DFT results

We ran r2SCAN on the (0001) surface of Na₁₂Sr₂Ca(CN₂)₉ (P-3m1, #164) and found that its surface energy σ is 0.75 J m-2. When the (001) surface of SrPb4Se5 (I4/m) is calculated with r²SCAN+rVV10, the surface energy σ is 0.38 J m-2. When the (01-12) surface of Ni₂O₃ (R-3c, #167) is calculated with r2SCAN, the surface energy σ is 1.13 J m-2. When the (331) surface of Ca2Ta2O7 (Fd-3m) is calculated with r2SCAN (remark: may be polar), the surface energy σ is 1.58 J m-2. We ran r2SCAN on the (13-3) surface of Na2BiSbSe4 (Cm) and found that its surface energy σ is 0.28 J m-2. When the (301) surface of FePtSb₆ (Pn-3, #201) (spin polarization neglected) is calculated with r2SCAN, the surface energy σ is 0.98 J m-2. When the (213) surface of LiMg₂AuAs₂ (I-42d, #122) is calculated with r2SCAN, the surface energy σ is 0.54 J m-2. We ran r²SCAN+rVV10 on the (301) surface of Cd₄Mn₅SbTe₈ (I-4m2, #119) and found that its surface energy σ is 0.48 J m-2. When the (212) surface of Nb2RhB2 (P4/mnc) is calculated with r2SCAN, the surface energy σ is 2.72 J m-2. When the (0001) surface of NiCuSi (P6₃/mmc, #194) (spin polarization neglected) is calculated with r2SCAN, the surface energy σ is 1.24 J m-2. When the (112) surface of HoScGa (Pnma, #62) is calculated with r2SCAN, the surface energy σ is 1.25 J m-2. When the (051) surface of ordered Sn₀.₂Ge₀.₈Se (Pnma, #62) is calculated with r²SCAN+rVV10, the surface energy σ is 0.39 J m-2. When the (110) surface of sillenite Bi₁₂TiO₂₀ is calculated with r2SCAN (remark: may be polar), the surface energy σ is 0.68 J m-2. When the (11-20) surface of WO3 (P6) is calculated with r2SCAN, the surface energy σ is 1.37 J m-2. When the (100) surface of Hg₂Cd₂ZnTe₅ (I-4m2, #119) is calculated with r²SCAN+rVV10, the surface energy σ is 0.33 J m-2. We ran r²SCAN+D4 on the (01-12) surface of NbH (R-3m, #166) and found that its surface energy σ is 1.60 J m-2.